DFT results

According to evGW0@r2SCAN, HgCu₂SiSe₂Te₂ in C2 has a computed smallest direct gap of 0.343 eV.

At the B3LYP level, Zn₃Cd₂MgSe₆ in P3m1 shows a volume of 26.7 Å³ per atom.

At the evGW0@r2SCAN level, RbScGeCl6 in P312 (-1.5% biaxial strain in the (10-10) plane) shows a computed smallest direct gap of 6.458 eV.

At the SevenNet-0 (machine-learned potential) level, Sc₆SiGeC₂ in Fm-3m (biaxially strained by -1.6% in the (001) plane) shows a lowest optical phonon at the zone centre (negative if imaginary) of -94.21 cm⁻¹.

At the DFT (PBEsol) level, Ga₃AuSc₄ in P4/mmm shows an elastic constant C33 of 106.8 GPa, an elastic constant C44 of 64.93 GPa, a Poisson's ratio (Hill average) of 0.342, a longitudinal speed of sound in a polycrystal of 4.539 km/s, a transverse speed of sound in a polycrystal of 2.227 km/s and an elastic Debye temperature of 281.4 K.

According to DFT (PBEsol), PbSi₇C₂Ge₆ in Imm2 (+0.8% uniaxial deformation along [001]) has a lowest optical phonon at the zone centre (negative if imaginary) of 18.76 cm⁻¹.

According to DFT (PBEsol), GaBP₂ in P3m1 (+2% uniaxial deformation along [1-100]) (remark: without LO-TO splitting) has a highest zone-center phonon of 705 cm⁻¹.

According to MACE-MPA-0 (machine-learned potential), Ga₆PtCa in P4/mmm has an elastic constant C44 of 28.17 GPa, a Poisson's ratio (Hill average) of 0.324, a longitudinal speed of sound in a polycrystal of 3.744 km/s, a transverse speed of sound in a polycrystal of 1.911 km/s and an elastic Debye temperature of 236.1 K.

At the hybrid DFT (HSE06) level, TiCs₂Se₃ in Cmcm (ε_biax = +2% in the (010) plane, all other strains zero) shows a computed band gap of 2.02 eV.

According to HSE06+D3, N₃Cl in Cmc2₁ (under 8 GPa pressure) has a computed smallest direct gap of 3.329 eV.

According to PET-OMAD-S (machine-learned potential), SnCa₂Te₃ in Immm (+1% uniaxial deformation along [010]) has an energy relative to the unstrained cell of 0.961 meV/atom and a uniaxial stress, positive in tension of 0.969 GPa.

At the DFT (r2SCAN) level, CsKGa2S4 in I422 shows a mean electronic relative permittivity of 4.203, a long-wavelength refractive index (mean over directions) of 2.050 and a birefringence (extraordinary less ordinary index) of 0.242.

According to MACE-MPA-0 (machine-learned potential), V₂NbC₂ in R-3m has a bulk modulus of 230 GPa.

At the vdW-DF-cx level, ordered Sn₀.₅Ge₀.₅S in Cm shows a volume of 22.3 Å³ per atom.

At the DFT (r2SCAN) level, LuMoO4Br in P-1 (remark: without LO-TO splitting) shows a highest zone-center phonon of 959 cm⁻¹.

At the SCAN level, PbB₂SeS₃ in C2 (remark: doubtful: it includes the strain energy of another functional's geometry) shows a formation energy of -0.50 eV per atom.